Calculated properties

* Ca2ZnAl3 in R-3m, wavelength: 633, thickness: 10: DFT (PBEsol) redness a* less yellowness b* -5
* Li6Pt7Al16 in Fm-3m, wavelength: 633, thickness: 10: DFT (PBEsol) redness a* less yellowness b* -2
* CdMo6S8 (cadmium molybdenum sulfide) in R-3, no. 148: DFT (r2SCAN) redness a* less yellowness b* 8